Calculations on the reaction Si-O + H2 → Si-H + H-O of one molecule with one Si-O bond in amorphous Al2SiO5 (at one 1.57 Å bond picked for a low transition state, with the attacked Si bonded to 4 O, and the leaving O to 1 Si and 1 Al at an angle of 121° to the bond) with PBE0-D3(BJ) on r2SCAN+rVV10 geometries (remark: a learned potential made the glass) yield a calculated band gap at Γ of the host cell before the molecule is added of 6.62 eV and a calculated zone-center band gap of the supercell with the intact molecule next to the reaction site of 6.67 eV.
With PBE0-D3(BJ) on r2SCAN+rVV10 geometries, we obtain for the reaction Nb-O + HBr → Nb-Br + H-O of one molecule with one Nb-O bond in Nb2O5 glass (at one 2.15 Å bond picked for a low product, with the attacked Nb bonded to 6 O, and the leaving O to 3 Nb at angles of 100° and 103° to the bond) (remark: a learned potential made the glass; the molecule splits at another bond first; the attacked bond doesn't fully break) a calculated cell bandgap at the Γ point after the reaction of 4.08 eV.
Calculations on the reaction Si-C + H2S → Si-SH + H-C of one molecule with one Si-C bond in organosilicate glass (SiCOH) with 25% of its bridges as Si-CH2-Si (Si32C16O48H32 model) (at one 1.85 Å bond picked for a low transition state, with the attacked Si bonded to 2 O and 2 C, and the leaving C to 2 H and 2 Si at angles of 106°, 111° and 114° to the bond) with PBE0-D3(BJ) on r2SCAN+rVV10 geometries (remark: the glass is a bond-switching model) yield a calculated band gap at Γ of the host cell before the molecule is added of 7.17 eV, a calculated zone-center band gap of the supercell with the intact molecule next to the reaction site of 7.11 eV, a calculated zone-center band gap of the transition-state supercell of 5.88 eV and a calculated cell bandgap at the Γ point after the reaction of 6.82 eV.
Calculations on the reaction Al-O + HCl → Al-Cl + H-O of one molecule with one Al-O bond in HfAl2O5 glass (at one 1.68 Å bond picked as typical, with the attacked Al bonded to 4 O, and the leaving O to 2 Al at an angle of 139° to the bond) with PBE0-D3(BJ) on r2SCAN+rVV10 geometries (remark: a learned potential made the glass; the molecule falls apart with no barrier; the attacked bond doesn't fully break) yield a calculated cell bandgap at the Γ point after the reaction of 6.22 eV.
With PBE0-D3(BJ) on r2SCAN+rVV10 geometries, we obtain for the reaction Si-O + HCl → Si-Cl + H-O of one molecule with one Si-O bond in HfSiO4 glass (at one 1.61 Å bond picked for a low transition state, with the attacked Si bonded to 4 O, and the leaving O to 1 Si and 1 Hf at an angle of 109° to the bond) (remark: a learned potential made the glass) a calculated band gap at Γ of the host cell before the molecule is added of 6.72 eV.
With PBE0-D3(BJ) on r2SCAN+rVV10 geometries, we obtain for the reaction La-O + H2S → La-SH + H-O of one molecule with one La-O bond in La2Si2O7 glass (at one 2.64 Å bond picked for a low transition state and for a low product, with the attacked La bonded to 9 O, and the leaving O to 3 La at angles of 95° and 138° to the bond) (remark: a learned potential made the glass) a calculated band gap at Γ of the host cell before the molecule is added of 6.68 eV and a calculated zone-center band gap of the supercell with the intact molecule next to the reaction site of 6.68 eV.
With PBE0-D3(BJ) on r2SCAN+rVV10 geometries, we obtain for the reaction S-S + HCl → S-Cl + H-S of one molecule with one S-S bond in GeS2 glass (at one 2.05 Å bond picked for a low transition state, with the attacked S bonded to 1 S and 1 Ge, and the leaving S to 1 S and 1 Ge at an angle of 100° to the bond) (remark: a learned potential made the glass; the attacked bond doesn't fully break) a calculated cell bandgap at the Γ point after the reaction of 3.19 eV.
With PBE0-D3(BJ) on r2SCAN+rVV10 geometries, we obtain for the reaction Ga-O + HCl → Ga-Cl + H-O of one molecule with one Ga-O bond in amorphous InGaZnO4 (at one 1.87 Å bond picked as typical, with the attacked Ga bonded to 5 O, and the leaving O to 1 Ga, 2 Zn and 1 In at angles of 103°, 106° and 131° to the bond) (remark: a learned potential made the glass) a calculated band gap at Γ of the host cell before the molecule is added of 3.24 eV.
Calculations on the reaction Si-C + HBr → Si-Br + H-C of one molecule with one Si-C bond in amorphous Si42C10O64 cell representing H-free SiOC with 9 at.% C (at one 1.97 Å bond picked for a low transition state, with the attacked Si bonded to 2 O and 2 C, and the leaving C to 4 Si at angles of 84°, 104° and 129° to the bond) with PBE0-D3(BJ) on r2SCAN+rVV10 geometries (remark: the glass is a bond-switching model) yield a calculated band gap at Γ of the host cell before the molecule is added of 6.84 eV, a calculated zone-center band gap of the supercell with the intact molecule next to the reaction site of 6.79 eV, a calculated zone-center band gap of the transition-state supercell of 5.16 eV and a calculated cell bandgap at the Γ point after the reaction of 6.05 eV.
Calculations on the reaction Hf-O + H2O → Hf-OH + H-O of one molecule with one Hf-O bond in La2Hf2O7 glass (at one 2.27 Å bond picked as typical, with the attacked Hf bonded to 6 O, and the leaving O to 2 Hf and 2 La at angles of 90°, 97° and 171° to the bond) with PBE0-D3(BJ) on r2SCAN+rVV10 geometries (remark: a learned potential made the glass; the molecule falls apart with no barrier) yield a calculated cell bandgap at the Γ point after the reaction of 6.22 eV.
With PBE0-D3(BJ) on r2SCAN+rVV10 geometries, we obtain for the reaction Si-CH3 + H2S → Si-SH + CH4 of one molecule with one Si-CH3 bond in hydrogenated amorphous silicon carbide (SiC:H) with 42% H (modelled as Si40C44H60) (at one 1.86 Å bond picked as typical, with the attacked Si bonded to 4 C, and the leaving C to 3 H and 1 Si at angles of 107°, 113° and 114° to the bond) (remark: the glass is a bond-switching model) a calculated band gap at Γ of the host cell before the molecule is added of 4.35 eV, a calculated zone-center band gap of the supercell with the intact molecule next to the reaction site of 4.36 eV and a calculated cell bandgap at the Γ point after the reaction of 4.38 eV.
Calculations on the reaction Si-OH + HBr → Si-Br + H2O of one molecule with one Si-OH bond in amorphous SiO2 with one OH group to six Si (modelled as Si36O75H6) (at one 1.61 Å bond picked for a low transition state, with the attacked Si bonded to 4 O, and the leaving O to 1 H and 1 Si at an angle of 125° to the bond) with PBE0-D3(BJ) on r2SCAN+rVV10 geometries (remark: the glass is a bond-switching model; the highest of 2 saddles) yield a calculated zone-center band gap of the transition-state supercell of 6.71 eV.
With PBE0-D3(BJ) on r2SCAN+rVV10 geometries, we obtain for the reaction Sr-O + HF → Sr-F + H-O of one molecule with one Sr-O bond in SrTiO3 glass (at one 2.55 Å bond picked for a low transition state, with the attacked Sr bonded to 6 O, and the leaving O to 1 Ti and 3 Sr at angles of 93°, 100° and 143° to the bond) (remark: a learned potential made the glass; the molecule falls apart with no barrier; the attacked bond doesn't fully break) a calculated cell bandgap at the Γ point after the reaction of 5.39 eV.
Calculations on the reaction Zn-O + HF → Zn-F + H-O of one molecule with one Zn-O bond in Zn2SiO4 glass (at one 1.95 Å bond picked as typical, with the attacked Zn bonded to 4 O, and the leaving O to 1 Si and 2 Zn at angles of 109° and 135° to the bond) with PBE0-D3(BJ) on r2SCAN+rVV10 geometries (remark: a learned potential made the glass) yield a calculated band gap at Γ of the host cell before the molecule is added of 4.85 eV and a calculated zone-center band gap of the supercell with the intact molecule next to the reaction site of 4.81 eV.
Calculations on the reaction Y-O + H2 → Y-H + H-O of one molecule with one Y-O bond in Y2O3 glass (at one 2.28 Å bond picked for a low product, with the attacked Y bonded to 6 O, and the leaving O to 4 Y at angles of 89°, 100° and 134° to the bond) with PBE0-D3(BJ) on r2SCAN+rVV10 geometries (remark: a learned potential made the glass; the attacked bond doesn't fully break) yield a calculated zone-center band gap of the transition-state supercell of 6.19 eV and a calculated cell bandgap at the Γ point after the reaction of 5.96 eV.
With PBE0-D3(BJ) on r2SCAN+rVV10 geometries, we obtain for the reaction Mg-O + NH3 → Mg-NH2 + H-O of one molecule with one Mg-O bond in MgSiO3 glass (at one 1.97 Å bond picked for a low transition state, with the attacked Mg bonded to 4 O, and the leaving O to 1 Si and 2 Mg at angles of 91° and 141° to the bond) (remark: a learned potential made the glass; the attacked bond doesn't fully break) a calculated zone-center band gap of the transition-state supercell of 6.00 eV and a calculated cell bandgap at the Γ point after the reaction of 5.97 eV.